Computed values

Calculations on trigonal CuSbTe (P3m1, #156) with revTPSS yield a magnetic moment of 0.00 Bohr magnetons per atom.

Calculations on Lu15MgTi7VO40 (P1) with r2SCANh yield a magnetic moment of 0.00 Bohr magnetons per atom.

With DFT (r2SCAN), we obtain for Mg4HfPd4 (I4/mmm) a magnetic moment of 0.00 Bohr magnetons per atom.

Calculations on tetragonal CMoTi (P4/nmm, #129) with DFT (r2SCAN) yield a magnetic moment of 0.00 Bohr magnetons per atom.

Calculations on orthorhombic As4CsRhRu3Sr (Pmm2, #25) with DFT (r2SCAN) yield a magnetic moment of 0.00 Bohr magnetons per atom.

Calculations on W3Re (Cmmm) with DFT (r2SCAN) yield a magnetic moment of 0.00 Bohr magnetons per atom.

With r2SCAN+rVV10, we obtain for trigonal LaLiTe2 (P3m1, #156) a magnetic moment of 0.00 Bohr magnetons per atom.

Calculations on KSr4Au2Si2Cl3 (R-3m) with r2SCAN+rVV10 yield a magnetic moment of 0.00 Bohr magnetons per atom.

Calculations on AgCr2O4 (Fd-3m) with DFT (r2SCAN) yield a magnetic moment of 0.71 Bohr magnetons per atom.

With DFT (r2SCAN), we obtain for tetragonal AsO5Ta (P41212, #92) a magnetic moment of 0.00 Bohr magnetons per atom.

With r2SCAN+U+rVV10, we obtain for monoclinic F15Mn2Ti2 (P21, #4) (remark: the magnetic order is undecided) a magnetic moment of 0.37 Bohr magnetons per atom.

With hybrid DFT (HSE06), we obtain for monoclinic B2O4V (C2/c, #15) a magnetic moment of 0.00 Bohr magnetons per atom.